First-principles data

formula & symmetry & case & method & remark & WF [eV] \\
\hline
Mg1 P1 Sn1 & - & (10-11)-oriented slab, thickness ≈ 8 Å, indices referred to the ordered cell, Ge substituted for the outermost Sn & LDA & - & 4.36 \\
Ag3Sn & Imm2 & (100) surface, 7.8 Å film & LDA & - & 4.23 \\
Sc3Ga2N5 & - & (001) film, about 8 Å thick ({110} on the underlying cubic axes) & optB88-vdW & doubtful & 3.34 \\
Co1 Cu1 In1 Nb1 & F-43m, cubic & (110) slab, d_slab = 4.3 Å & r²SCAN+rVV10 & - & 4.51 \\
Al6 Cu1 Pt3 & P3m1, trigonal & (11-20) slab, d_slab = 6.3 Å & r2SCAN & - & 4.69 \\
Ru3 V1 & - & (111)-oriented slab, thickness ~9 Å, Zn replacing the outermost Ru atoms & r2SCAN & - & 4.84 \\
Al1 Au2 & - & (001)-oriented slab, thickness ~11 Å, Ag replacing the outermost Au atoms & WC & - & 4.05 \\
Cu1 La3 & Imm2, orthorhombic & (100) slab, d_slab = 7.2 Å & PBEsol & - & 2.94 \\
C5 Nb2 Ti3 & C2/m, monoclinic & (100) slab, d_slab = 13.3 Å & r2SCAN & - & 3.88 \\
Hf2 Ir1 & I4/mmm, tetragonal & (001) slab, d_slab = 15.6 Å & PBEsol & - & 4.30 \\
Al3 As1 P1 Sb1 & C2221, orthorhombic & (100) slab, d_slab = 8.7 Å & TASK & - & 4.72 \\
Ge3 Si3 Ta2 Ti1 & C2, monoclinic & (001) slab, d_slab = 13.3 Å & PBEsol & - & 4.29 \\
Al4 Ge1 Pt1 & - & (101)-oriented slab, approximately 14 Å thick, indexed in the unit cell of the ordered structure & v2-sregTM & - & 4.04 \\
TaSnPtS6 & Cm & sheet, 2 layers & HSEsol & doubtful & 5.36 \\
As1 Ti1 V1 & P4/nmm, tetragonal & (100) slab, d_slab = 8.9 Å & vdW-DF2 & - & 3.71 \\
Mo1 Ta4 & I4/m, tetragonal & (100) slab, d_slab = 7.3 Å & PBEsol & - & 4.07 \\
B2 Gd1 & - & (11-20)-oriented slab, thickness t ≈ 8 Å & HISS & - & 2.87 \\
Cu5 Mg1 Sc6 & Cmmm, orthorhombic & (010) slab, d_slab = 6.9 Å & HSE06 & - & 3.50 \\
As1 In2 P1 & P4/mmm, tetragonal & (110) slab, d_slab = 5.6 Å & PBEsol+D3(BJ) & doubtful & 4.99 \\
Hf2 Se10 V1 Zr2 & C2/m, monoclinic & nanosheet, N = 2 layers & optB88-vdW & - & 5.77 \\
C1 Hf1 N3 Zr3 & P4mm, tetragonal & (110) slab, d_slab = 6.9 Å & r²SCAN+SOC & - & 2.34 \\
Ag2 Pd1 Sn1 & P-6m2, hexagonal & (11-20) slab, d_slab = 4.5 Å & r²SCAN+SOC & - & 4.38 \\
Al1 Ga1 Sc1 & Pnma, orthorhombic & (010) slab, d_slab = 8.1 Å & BEEF-vdW & - & 4.32 \\
Al1 Co1 Nb1 & Pnma, orthorhombic & (100) slab, d_slab = 6.0 Å & r2SCAN & - & 4.36 \\
Ru1 Ti3 & Immm, orthorhombic & (010) slab, d_slab = 13.3 Å & HSE06 & - & 4.60 \\
As1 La2 Te1 & R-3m, rhombohedral & (10-10) slab, d_slab = 11.4 Å & optB88-vdW & - & 3.54 \\
Au2 Ga1 Sn2 & Cmc21, orthorhombic & (010) slab, d_slab = 13.0 Å & MGGAC & - & 4.48 \\
Ga1 Ti3 Zn2 & Cmmm, orthorhombic & (100) slab, d_slab = 7.9 Å & vdW-DF2 & - & 4.28 \\
La2RhSn4 & Amm2 & (110) surface, 8.1 Å film & HSE06 & - & 3.54 \\
Ag1 Nb1 Rb2 S4 & Fddd, orthorhombic & (100) slab, d_slab = 4.4 Å & PBEsol & - & 3.57 \\
Ti8Nb & I4/mmm & (001) surface, 6.0 Å film & PBEsol & - & 4.06 \\
VMn3Te8 & - & sheet & r2SCAN & - & 5.01 \\